Computed values

Calculations on the reaction SiH3* → SiH2* + H* (decomposition of an adsorbed fragment; the group's H moves to a surface Ge atom that is two bonds from its site, and its Si atom bonds to a surface Ge atom that is two bonds from its site) at the two atoms of one dimer (Ge-SiH3 and Ge-H) on otherwise clean Ge(001)-2x1 strained in plane by −1.5% (2.48 nm² supercell) with RPBE//r2SCAN+rVV10 (remark: not checked against measurements) yield a reaction energy into the product at the optimal site identified of 0.01 eV.

Calculations on a C atom (in C9H17N2O3Zr; bonded to H, 2 C and Zr; C-C 1.38 to 1.42 Å, C-Zr 2.53 Å) of the adsorbed product of the step O-Zr(C5H5)(NMe2)2* + O3 → O-Zr(NMe2)2(C5H5O3)* (earlier: ZrCp(NMe2)3 binds at O-H and loses NMe2 as HNMe2) on α-cristobalite SiO2(101) with 4.9 single silanols per nm² (coverage 0.61 per nm²) with PBEsol ΔSCF on r2SCAN+rVV10 geometries (remark: its lab check passed, but had no case like this; the product may have lower forms; less sure, as electrons probably drifted into a level that the hole pulls down) yield an EB(C 1s) (adsorbate-free surface E_vac = 0, calibrated to one experimental line) of 290.99 eV.

With TASK, we obtain for the oxygen vacancy with added fluorine near the interface between Al2O3 and (001) germanium (depth 0.4 Å into a-Al2O3 above interface 1, the upper Ge(001) face) (remark: one site in one model; one charge is only metastable; includes a wider rearrangement of the stack; the same calculation in HSE06 missed its lab check) a Fermi energy relative to the Ge VBM at which charge states -2 and -3 are equally stable of 0.75 eV.

With r2SCAN on HSE06 geometries, we obtain for a F–N defect pair (F(O)–N(O)) in magnesium monoxide (Fm-3m, no. 225) (charge +1, spin 1/2, about C2 symmetry, nucleus: Mg with 5 O at 2.05 to 2.11 Å and 1 N at 2.17 Å, 2.17 Å from the atom with the most spin, mean of 2 alike) a ²⁵Mg quadrupolar coupling constant CQ of 1.67 MHz and a N↑ − N↓ in the atom's Voronoi cell of 0.032 electrons.

Calculations on an O atom (bonded to 2 In and 1 Ga; 2.46 Å from the defect) at interstitial H (charge +1; as a hydroxyl; nearest metals In at 2.5 Å, In at 2.6 Å, In at 2.8 Å, In at 2.9 Å and Ga at 3.1 Å) in amorphous In-Ga-Zn oxide (In:Ga:Zn = 2:3:1) with HSE06 on r2SCAN geometries (remark: such values missed their lab check; a learned potential made the glass) yield a C_Q (e²qQ/h) of ¹⁷O of 5.88 MHz.

With rev-vdW-DF2//r2SCAN+rVV10, we obtain for the reaction HfH2* + F* + H2(g) → HfH3* + HF(g) at a top Hf atom (originally bonded to 6 F) on HfOF2 in the amorphous phase (1.39 nm² supercell) (remark: not checked against measurements; one site of one small amorphous model) a reaction energy for uptake of the ligand of 1.49 eV.

With PBE0-D3(BJ)/SMD//B3LYP-D4, we obtain for the aqueous cleavage of the Si-N bond of Si(OH)2F-NHSiH3 (a cluster model of silicon nitride) by OH⁻ with N(CH3)4⁺ (3 further explicit waters, etchant at 1 mol/L, its parts already together, associative path) (remark: this method missed its lab check; in ωB97M-V/SMD it lies below a neighboring minimum, so is no barrier from that side) a ΔG(separated reactants → H-transfer TS3) at 25 °C of 2.9 kJ/mol.

With rev-vdW-DF2, we obtain for an ordered monolayer of the phosphonic acid C11H26NO3P (R-PO(OH)2 → RPO3H* + ½ H2, R = 11-aminoundecyl) on bare Au(111) surface (areal density 3.43 nm⁻², 1-molecule supercell) (remark: not checked against measurements; without the herringbone reconstruction) an energy of reaction per attached molecule starting from the unfunctionalised substrate and the gas (negative if downhill) of -1.35 eV, a grafting energy per unit area from the vapour onto the ungrafted surface (negative = favourable) of -4.6 eV/nm² and a substrate workfunction (WF) before SAM deposition of 5.46 eV.